Simulation summary

crystal  case  functional  remark  result
amorphous HfO2 with 6.7 OH/nm²  reaction O-H* + BuCCH → O-(BuCCH·H)* (BuCCH = 1-hexyne), lateral cell area 1.19 nm², under 10 Pa of gas  transition-state theory on ωB97M-V//r2SCAN+rVV10  r2SCAN+rVV10 missed its lab check on sticking probabilities; a lower path may exist; one patch of a glass that a learned potential made  log10 of the rate constant of the reaction from the adsorbed state in s⁻¹ (250 °C) -6.9
methylated amorphous SiO2 as a model for SiOCH, with 2.8 Si–CH3 nm⁻² and 1.4 OH nm⁻²  reaction O-H* + Ru(EtCp)2 → O-Ru(EtCp)* + EtCpH (Ru(EtCp)2 = bis(ethylcyclopentadienyl)ruthenium) at a full inhibitor layer of octylphosphonic acid (bound by OctPO3H2 + OH* → PC8H18O3* + H2O; 0.7 per nm²), lateral cell area 1.45 nm², under 10 Pa of gas  transition-state theory on ωB97M-V//r2SCAN+rVV10  not checked against measurements; one patch of a glass that a learned potential made; the slab may have a lower form; with estimated vibrations  log10 of the rate constant of the reaction from the adsorbed state in s⁻¹ (250 °C) -12.7
a-Si3N4 with an areal density of 4.3 per nm² for NH2 and 4.3 per nm² for NH  reaction [C5HF6O2]* + HfCp(NMe2)3 → NMe2* + [C5HF6O2]Hf(C5H5)(NMe2)2 (HfCp(NMe2)3 = (cyclopentadienyl)tris(dimethylamido)hafnium) at a full inhibitor layer of hexafluoroacetylacetone (enol) (bound by Hhfac + NH2* → C5HO2F6* + NH3; 1.7 per nm²), less one molecule per cell,, lateral cell area 1.16 nm², under 10 Pa of gas  transition-state theory on HSE06-D3(BJ)//r2SCAN+rVV10  not checked against measurements; a higher saddle may lie on the way; from a constrained structure, not a true saddle; its edge-sharing tetrahedra may be unusually reactive; one patch of a glass that a learned potential made; other bonds change too; the slab has a lower form; with estimated vibrations  log10 of the rate constant of the reaction from the adsorbed state in s⁻¹ (250 °C) -11.6
amorphous TiO2 with 4.1 OH/nm²  reaction O-H* + MoCl5 → O-MoCl4* + HCl at a full inhibitor layer of butanethiol (bound by BuSH + OH* → C4H9S* + H2O; 2.7 per nm²), lateral cell area 1.46 nm², under 10 Pa of gas  transition-state theory on optB88-vdW//r2SCAN+rVV10  not checked against measurements; a lower path may exist; an unconfirmed saddle; one patch of a glass that a learned potential made; with estimated vibrations  log10 of the rate constant of the reaction from the adsorbed state in s⁻¹ (400 °C) 1.7
amorphous Al2O3 with 7.2 OH/nm²  reaction O-H* + HfCp(OMe)3 → O-Hf(OMe)3* + CpH (HfCp(OMe)3 = (cyclopentadienyl)trimethoxohafnium), lateral cell area 1.11 nm², under 10 Pa of gas  transition-state theory on HSE06-D3(BJ)//r2SCAN+rVV10  r2SCAN+rVV10 missed its lab check on sticking probabilities; a higher saddle may lie on the way; a lower path may exist; crowded by its periodic images; one patch of a glass that a learned potential made; other bonds change too; the slab has a lower form; with estimated vibrations  log10 of the rate constant of the reaction from the adsorbed state in s⁻¹ (250 °C) 3.3
bare (100) face of TiN  reaction [C5H4N]* + Ru(dmbd)(CO)3 → [C5H4N]Ru(dmbd)(CO)2* + CO (Ru(dmbd)(CO)3 = tricarbonyl(2,3-dimethylbutadiene)ruthenium) at a full inhibitor layer of pyridine (bound by pyridine → C5H4N* + ½ H2; 4.5 per nm²), lateral cell area 1.78 nm², under 10 Pa of gas  transition-state theory on optB88-vdW//r2SCAN+rVV10  not checked against measurements; a structure isn't fully relaxed; from a constrained structure, not a true saddle; its electronic state is in doubt; with estimated vibrations  log10 of the rate constant of the reaction from the adsorbed state in s⁻¹ (250 °C) -48.5
clean ruthenium (0001) surface  reaction BuNH2 → C4H10N* + H* (by N-H scission; BuNH2 = butylamine), lateral cell area 1.01 nm², under 10 Pa of gas  transition-state theory on optB88-vdW//r2SCAN+rVV10  r2SCAN+rVV10 missed its lab check on sticking probabilities; with estimated vibrations  log10 of the rate constant of the reaction from the adsorbed state in s⁻¹ (250 °C) 2.1
bare Mo(110)  reaction Ru(tmm)(CO)3 → Ru(tmm)(CO)3* (between the inhibitors; Ru(tmm)(CO)3 = tricarbonyl(trimethylenemethane)ruthenium) at a full inhibitor layer of ethanol (bound by EtOH → C2H5O* + ½ H2; 5.9 per nm²), less one molecule per cell,, 1.54 nm² cell, gas at 10 Pa  transition-state theory on rev-vdW-DF2//r2SCAN+rVV10  not checked against measurements; a lower path may exist; from a constrained structure, not a true saddle; the inhibitors move aside, over an unknown barrier; the reference layer relaxed to a lower form; the top may be a constrained point on the way into the layer; with estimated vibrations  log10 of the rate constant of the reaction from the adsorbed state in s⁻¹ (250 °C) 0.7
clean tungsten (110) surface  reaction Hf(MeCp)2Me(OMe) → Hf(MeCp)2(OMe)* + Me* (Hf(MeCp)2Me(OMe) = methoxo(methyl)bis(methylcyclopentadienyl)hafnium) at a full inhibitor layer of ethanol (bound by EtOH → C2H5O* + ½ H2; 6.7 per nm²), lateral cell area 1.48 nm², under 10 Pa of gas  transition-state theory on rev-vdW-DF2//r2SCAN+rVV10  not checked against measurements; an unconfirmed saddle; the inhibitors move aside, over an unknown barrier; with estimated vibrations  log10 of the rate constant of the reaction from the adsorbed state in s⁻¹ (250 °C) -16.3
hydroxylated m-ZrO2(-111) surface (4.5 bridging OH/nm²)  reaction [C5H13O2Si]* + Ru(EtCp)2 → EtCp* + [C5H13O2Si]Ru(EtCp)* (Ru(EtCp)2 = bis(ethylcyclopentadienyl)ruthenium) at a full inhibitor layer of trimethoxy(propyl)silane (bound by Si(nPr)(OMe)3 + H* → SiC5H13O2* + CH4O; 2.3 per nm²), lateral cell area 1.33 nm², under 10 Pa of gas  transition-state theory on ωB97M-V//r2SCAN+rVV10  not checked against measurements; from a constrained structure, not a true saddle; with estimated vibrations  log10 of the rate constant of the reaction from the adsorbed state in s⁻¹ (250 °C) -37.4